Calculated properties

Within r2SCAN+SOC, Mo₃AlGa₂Sb₃ (Fmm2) (-0.8% biaxial strain in the (100) plane) is found to have a volume of 16.9 Å³/atom.